First-principles data

When Ga-doped wurtzite CdSe (P6₃mc) with 6.25% of the Cd sites replaced by Ga (1.1×10²¹ cm⁻³) (neutral dopants periodically arranged on sites of 3m symmetry, undoped lattice constants from r2SCAN+rVV10) is calculated with r²SCAN (remark: not checked against measurements), the mean nearest-neighbor distance of Ga is 2.516 Å, the shortest nearest-neighbor distance of Ga is 2.511 Å, the longest nearest-neighbor distance of Ga is 2.518 Å, the displacement of Ga from the lattice site is 0.01 Å and the mean nearest-neighbor distance of the replaced atom in the undoped host is 2.642 Å.